HfLaSe$_3$ (C2/m) by r2SCAN+rVV10 → orbital-resolved DOS at E$_F$ for La 5d (eV⁻¹ per La atom) 0.35, orbital-resolved DOS at E$_F$ for La 4f (eV⁻¹ per La atom) 0.077, orbital-resolved DOS at E$_F$ for Hf 5d (eV⁻¹ per Hf atom) 1.02, orbital-resolved DOS at E$_F$ for Se 4p (eV⁻¹ per Se atom) 0.070
TcNpCa$_2$N$_5$ (Cmc2$_1$) by DFT-r2SCAN → a-axis hole effective mass 0.98 m0, m*$_h$,∥c 4.0 m0, b-axis hole effective mass 32 m0